| formula | space group | system | functional | remark | result |
|---|---|---|---|---|---|
| C3 Mo2 W4 | #8 | (010)-oriented surface, film 9.0 angstroms in thickness | GGA-PBEsol | - | density of states within about 0.2 eV of the Fermi energy 0.806 states/eV per atom |
| Pt1 Ta2 | #139 | (101)-oriented surface, film 13.7 angstroms in thickness | WC | - | density of states within about 0.2 eV of the Fermi energy 0.829 states/eV per atom |
| Au4 La1 Y1 | #123 | (110)-oriented surface, film 10.6 angstroms in thickness | r²SCAN | - | density of states within about 0.2 eV of the Fermi energy 0.483 states/eV per atom |
| RuNi4 | Immm | (001) surface, 12.4 Å film | r2SCAN-L | - | density of states within about 0.2 eV of the Fermi energy 1.391 states/eV per atom |
| Al1 As1 Zr4 | #124 | (101)-oriented surface, film 8.4 angstroms in thickness | GGA-PBEsol | - | density of states within about 0.2 eV of the Fermi energy 0.924 states/eV per atom |
| C3 Nb2 V2 | #12 | (001)-oriented surface, film 14.9 angstroms in thickness | r²SCAN | - | density of states within about 0.2 eV of the Fermi energy 0.505 states/eV per atom |
| Cu1 Ge2 La2 Ni1 | #187 | (11-20)-oriented surface, film 4.2 angstroms in thickness | GGA-PBEsol | - | density of states within about 0.2 eV of the Fermi energy 1.108 states/eV per atom |
| Pd3 Ta1 | #59 | (100)-oriented surface, film 11.3 angstroms in thickness | r2SCAN+SOC | - | density of states within about 0.2 eV of the Fermi energy 0.498 states/eV per atom |
| Cu1 Ni2 Ti1 | #123 | (110)-oriented surface, film 10.7 angstroms in thickness | HSE | - | density of states within about 0.2 eV of the Fermi energy 0.317 states/eV per atom |
| Ti3Ru3Ni2Al2 | Amm2 | - | GGA-PBEsol | - | density of states within about 0.2 eV of the Fermi energy 0.667 states/eV per atom; shear modulus (VRH average) 93.46 GPa; VRH-averaged elastic modulus E 243.7 GPa; VRH Poisson's ratio 0.304; aggregate compressional wave velocity V_P 6.557 km s⁻¹; S-wave velocity of the polycrystalline material 3.481 km s⁻¹ |
| Mg2 Ru1 Sn1 | #194 | - | GGA-PBEsol | - | density of states within about 0.2 eV of the Fermi energy 0.602 states/eV per atom; shear modulus (VRH average) 38.94 GPa; VRH-averaged elastic modulus E 102.3 GPa; c11 180.4 GPa; c12 105.6 GPa; c13 40.32 GPa |
| La2Pt3NiIn2 | P3m1 | (11-20) surface, 4.6 Å film | optB88-vdW | - | density of states within about 0.2 eV of the Fermi energy 0.561 states/eV per atom |
| MnCuGa | P-6m2 | (11-20) surface, 10.2 Å film | r²SCAN | - | density of states within about 0.2 eV of the Fermi energy 0.504 states/eV per atom; spin polarization P close to the Fermi level -42.55 %; largest atomic spin magnetic moment 3.841 Bohr magnetons |
| Fe3 Mn1 Ni1 | #107 | (110)-oriented surface, film 7.9 angstroms in thickness | r²SCAN | - | density of states within about 0.2 eV of the Fermi energy 0.695 states/eV per atom; spin polarization P close to the Fermi level -60.33 %; largest atomic spin magnetic moment 3.981 Bohr magnetons |
| La6GaSb2 | - | (10-10) film, about 15 Å thick (on the ordered crystal's own axes), with Ce for the outermost La | GGA-PBEsol | doubtful | density of states within about 0.2 eV of the Fermi energy 2.071 states/eV per atom |
| Mg1 Sc2 Sn2 | #127 | (100)-oriented surface, film 3.7 angstroms in thickness | GGA-PBEsol | - | density of states within about 0.2 eV of the Fermi energy 1.395 states/eV per atom |
| As2 Ca1 Rh1 Ru1 | #119 | - | r²SCAN | - | density of states within about 0.2 eV of the Fermi energy 0.360 states/eV per atom |
| Ba6 Cu1 Ni1 | #163 | (10-10)-oriented surface, film 13.2 angstroms in thickness | HSE | - | density of states within about 0.2 eV of the Fermi energy 0.750 states/eV per atom |
| La2 Sr1 | #139 | - | r²SCAN | - | density of states within about 0.2 eV of the Fermi energy 1.200 states/eV per atom; average Fermi velocity 2.914 10⁵ m/s |
| Fe3 Ni2 Pt1 | #51 | (100)-oriented surface, film 7.3 angstroms in thickness | GGA-PBEsol | - | density of states within about 0.2 eV of the Fermi energy 0.993 states/eV per atom; spin polarization P close to the Fermi level -65.58 %; largest atomic spin magnetic moment 3.037 Bohr magnetons |
| Ba2 Zn1 | #139 | (110)-oriented surface, film 14.3 angstroms in thickness | GGA-PBEsol | - | density of states within about 0.2 eV of the Fermi energy 1.098 states/eV per atom |
| Hf2CuGa | Fm-3m | (110) surface, 4.6 Å film | GGA-PBEsol | - | density of states within about 0.2 eV of the Fermi energy 1.358 states/eV per atom |
| Ba6 In1 Mg2 | #69 | (010)-oriented surface, film 14.9 angstroms in thickness | r2SCAN+SOC | - | density of states within about 0.2 eV of the Fermi energy 0.900 states/eV per atom |
| Hf1 Nb2 Si2 | #127 | (101)-oriented surface, film 10.8 angstroms in thickness | WC | - | density of states within about 0.2 eV of the Fermi energy 0.570 states/eV per atom |